When a (111)-oriented surface of As2 Cu1 La1 (#129) is calculated with r²SCAN+rVV10, the work function is 3.88 eV.
We ran DFT (r2SCAN) on the (100) surface of Mn2Fe7Si3 (P21/m) and found that its work function is 3.64 eV.
When the (0001) surface of PrOs2 (P63/mmc) is calculated with r²SCAN+rVV10, the work function is 2.54 eV.
When a (001)-oriented surface of Co2 Ge3 Ni1 (#65) is calculated with DFT (r2SCAN), the work function is 4.89 eV.